First-principles data

At the r2SCAN+rVV10 level, LuAg3Br6 in P-31c shows a calculated band-gap energy of 2.3 eV. At the DFT-r2SCAN level, AgInO8Se2(001) surface in C2/m, #12 shows a γ_surf of 0.3 J/m². According to DFT-r2SCAN, BaBi2Si in C2/c, #15 has a calculated band-gap energy of 0.0 eV. At the DFT-PBEsol level, Cu2Hf17Pd6 in I4/mmm, #139 shows a net spin moment of 0.0 μB/atom. At the DFT-r2SCAN level, beta-potassium silanide(010) surface shows a γ_surf of 0.2 J/m². At the r2SCAN+rVV10 level, GeS5Sc2 in C2/c, #15 shows a V/N of 21 A^3/atom. According to DFT-r2SCAN, K3MoN3(011) surface in Cmcm, #63 has a γ_surf of 0.8 J/m². According to DFT-r2SCAN, GdI5La2RuSc in P1, #1 has a bulk modulus B of 18 GPa. At the DFT-r2SCAN level, B2FeW2 in P4/mbm, #127 shows a V/N of 11 A^3/atom. According to DFT-r2SCAN, C8Mo3V6 in P63/mcm, #193 has a net spin moment of 0.0 μB/atom. At the r2SCAN+rVV10 level, molybdenum trisulfide (MoS3) in P-1, #2 shows a formation enthalpy of -0.7 eV per atom. In experiments on MoS3 (phase not stated), the formation enthalpy is -61.2 kcal/mol (298 K). According to DFT-r2SCAN, Mg2MnRuN4 in C2221 has a site magnetic moment (max.) of 2.59 Bohr magnetons, a Js of 0.00 T, a magnitude of the spin polarization at the Fermi level of 0.00 % and an energetic preference for ferromagnetism over the lowest-lying alternative ordering of -10.4 meV per magnetic atom. At the DFT-r2SCAN level, V2P in Pnnm shows a shear modulus of 122 GPa and an elastic modulus (E) of 290 GPa. At the r2SCAN+U level, F3NV2 in P4/mmm, #123 shows a formation enthalpy of -2.1 eV per atom. According to r2SCAN+rVV10, CdCs2I6Sr in P21/c, #14 has a net spin moment of 0.0 μB/atom. According to r2SCAN+rVV10, BiGeMo in C2/m, #12 (non-spin-polarized) has a V/N of 21 A^3/atom. According to DFT-HSE06, HNO3Si2 in R3m, #160 has a calculated band-gap energy of 6.4 eV. According to DFT-r2SCAN, the (10-13) surface of KBa2RuNb2O9 in P63/mmc (remark: perhaps lowered by a distortion) has a γ_surf of 1.2 J/m². According to DFT-r2SCAN, NiTh3N2 in Cmcm has a mass density of 11.72 g/cm³, a ΔE vs. competing phases of 42 meV atom⁻¹, a cohesive energy (E_coh) of 6.58 eV per atom and a total density of states (TDOS) at EF of 0.67 per eV per atom. At the DFT-r2SCAN level, Co2Ga3Ni(10-10) surface in P-3m1, #164 shows a work function Φ of 4.7 eV. At the DFT-r2SCAN level, Ba2Ge2Sr in Pnma, #62 shows a V/N of 35 A^3/atom. At the DFT-r2SCAN level, CoS in P42/mnm shows a net spin moment of 0.0 μB/atom. At the r2SCAN+U level, Fe2LiO3 in Pnna, #52 shows a V/N of 11 A^3/atom. At the DFT-r2SCAN level, tetragonal sodium alanate(001) surface shows a γ_surf of 0.2 J/m². According to DFT-PBEsol, AlCo4GaU4 in P4/m, #83 (element: H) has a mean binding energy of hydrogen atoms in the host's interstices of 0.12 eV, a ΔV/V0 on H insertion of 10.0 %, a number of H atoms inserted per formula unit of 4, a ΔE vs. competing phases (H-filled host) of 150 meV atom⁻¹ and a volume increase per H atom of 4.1 Å3. At the DFT-r2SCAN level, MnFeSn in Pnma (remark: the magnetic order is undecided) shows a site magnetic moment (max.) of 3.62 Bohr magnetons, a Js of 1.45 T, a magnitude of the spin polarization at the Fermi level of 26 % and an energetic preference for ferromagnetism over the lowest-lying alternative ordering of 2 meV per magnetic atom. At the DFT-r2SCAN level, As5Ba3WY in P-1, #2 shows a net spin moment of 0.0 μB/atom. At the DFT-r2SCAN level, the (0001) surface of AcNi2Ge in R-3m (no spin) shows a work function Φ of 2.0 eV. According to DFT-HSE06, rhombohedral AlBiO3 has a calculated minimum direct band gap of 4.08 eV. According to DFT-r2SCAN, AuF6GaSi in P-421m, #113 has a calculated band-gap energy of 0.5 eV. According to DFT-r2SCAN, MnNaNdO6W in P21, #4 has a shear modulus of 58 GPa and an elastic modulus (E) of 151 GPa. According to r2SCAN+rVV10, HfLaO5Sb in P21/c, #14 has a calculated band-gap energy of 3.1 eV.